Calculated properties

[PET-OMat-S (machine-learned potential)] TaWNi6 (P-6m2, no. 187): C44 = 75.03 GPa
[PET-MAD-S 1.6+D3(BJ) (machine-learned potential)] ordered Sn0.5Ge0.5S0.5Se1.5 (P3m1, no. 156): C44 = 8.81 GPa, Poisson's ratio from the Hill-averaged bulk and shear moduli = 0.306
[DFT-PBEsol] Ga3Al3As5Sb (P3m1, no. 156): C44 = 34.01 GPa, Poisson's ratio from the Hill-averaged bulk and shear moduli = 0.262, Vickers hardness predicted by an empirical model = 5.652 GPa, isotropic aggregate V_P = 5.031 km s⁻¹, polycrystalline shear wave velocity = 2.856 km s⁻¹, Debye temperature derived from elastic moduli = 329.0 K
[SevenNet-0+D3(BJ) (machine-learned potential)] LaBiGa2O6 (R3, no. 146): C44 = 62.06 GPa, Poisson's ratio from the Hill-averaged bulk and shear moduli = 0.298, isotropic aggregate V_P = 5.303 km s⁻¹, polycrystalline shear wave velocity = 2.842 km s⁻¹, Debye temperature derived from elastic moduli = 412.4 K
[MACE-MPA-0 (machine-learned potential)] Ta2NbN3 (P-6, no. 174): C44 = 96.00 GPa, Poisson's ratio from the Hill-averaged bulk and shear moduli = 0.374, isotropic aggregate V_P = 6.389 km s⁻¹, polycrystalline shear wave velocity = 2.864 km s⁻¹, Debye temperature derived from elastic moduli = 428.0 K
[MACE-MPA-0 (machine-learned potential)] ZrTa8AlC6 (P-6m2, no. 187): C44 = 57.72 GPa
[MACE-MPA-0 (machine-learned potential)] CuNi2TeO6 (R3, no. 146): C44 = 26.21 GPa, Poisson's ratio from the Hill-averaged bulk and shear moduli = 0.404, isotropic aggregate V_P = 5.861 km s⁻¹, polycrystalline shear wave velocity = 2.356 km s⁻¹, Debye temperature derived from elastic moduli = 359.1 K
[PET-MAD-S 1.6+D3(BJ) (machine-learned potential)] Al3AsSb2 (P3m1, no. 156): C44 = 28.37 GPa
[DFT-PBEsol] W: C44 = 150.9 GPa [experiment: C44 = 151 GPa (bcc, single crystal, 298 K)]
[MACE-MPA-0 (machine-learned potential)] Co2NiCu (P-6m2): C44 = 62.53 GPa, Poisson's ratio from the Hill-averaged bulk and shear moduli = 0.315, isotropic aggregate V_P = 5.733 km s⁻¹, polycrystalline shear wave velocity = 2.981 km s⁻¹, Debye temperature derived from elastic moduli = 444.4 K
[PET-OMat-S (machine-learned potential)] TiWRu2 (P4/mmm, no. 123): C44 = 121.0 GPa, Poisson's ratio from the Hill-averaged bulk and shear moduli = 0.311, isotropic aggregate V_P = 5.683 km s⁻¹, polycrystalline shear wave velocity = 2.976 km s⁻¹, Debye temperature derived from elastic moduli = 403.8 K
[PET-OMAD-S (machine-learned potential)] TiSF2 (P4/mmm, no. 123): C44 = 34.22 GPa, Poisson's ratio from the Hill-averaged bulk and shear moduli = 0.275, isotropic aggregate V_P = 7.691 km s⁻¹, polycrystalline shear wave velocity = 4.282 km s⁻¹, Debye temperature derived from elastic moduli = 547.9 K
[PET-OMat-S (machine-learned potential)] Fe9Ga2Ge (I4/mmm, no. 139): C44 = 120.6 GPa
[SevenNet-l3i5 (machine-learned potential)] Mn2Ni4HgSi (R-3m, no. 166): C44 = 22.78 GPa
[DFT-PBEsol] Cd2AsCl (P3m1, no. 156) (remark: doubtful): C44 = 6.58 GPa, Poisson's ratio from the Hill-averaged bulk and shear moduli = 0.433, isotropic aggregate V_P = 2.821 km s⁻¹, polycrystalline shear wave velocity = 0.969 km s⁻¹, Debye temperature derived from elastic moduli = 107.4 K
[MACE-MPA-0 (machine-learned potential)] InAuCuSn (P3m1, no. 156): C44 = 26.04 GPa, Poisson's ratio from the Hill-averaged bulk and shear moduli = 0.376, isotropic aggregate V_P = 3.141 km s⁻¹, polycrystalline shear wave velocity = 1.401 km s⁻¹, Debye temperature derived from elastic moduli = 169.8 K